Computed values

| crystal | space group | functional | result |
|---|---|---|---|
| Tl3Mn2PaSe6 | C2/m, monoclinic | r2SCAN+rVV10 | hole effective mass along [101] 0.88 mₑ; mh* (∥ b) 1.5 mₑ; effective mass of holes at an angle of 9° to [10−1] 4.9 mₑ |
| Sc6Mg5Ga | Cmmm, orthorhombic | DFT (r2SCAN) | elastic constant C11 120 GPa; elastic constant C12 -1.5 GPa; elastic constant C13 50.2 GPa; elastic constant C22 119 GPa; elastic constant C23 48.8 GPa; elastic constant C33 69.5 GPa |
| Cs2CuP | Cmcm | r2SCAN+rVV10 | elastic constant C44 19.7 GPa; elastic constant C55 5.6 GPa; elastic constant C66 1.0 GPa |
| ordered Zr0.5Ti0.5Fe | P4/mmm, tetragonal | DFT (r2SCAN) | R(450 nm) 48 %; R(550 nm) 50 %; R(633 nm) 50 %; R(650 nm) 51 % |
| Sc3Ru2Ag | P4/mmm | DFT (r2SCAN) | elastic constant C11 225 GPa; elastic constant C12 66.4 GPa; elastic constant C13 88.2 GPa; elastic constant C33 134 GPa; elastic constant C44 47.7 GPa; elastic constant C66 47.5 GPa |
| Pb2BiIrO8 | Cmmm, orthorhombic | DFT (r2SCAN) | dNN(Ir–O) 1.95 Å; dNN(Bi–O) 2.18 Å; dNN(Pb–O) 2.18 Å |
| BiCrIrO6 | P42nm, tetragonal | hybrid DFT (HSE06) | calculated bandgap 0.42 eV |
| KCu2NbS4 | Ama2 | DFT (r2SCAN) | electron effective mass along the a axis 1.4 mₑ; me* along c 2.0 mₑ; me* along b 26 mₑ |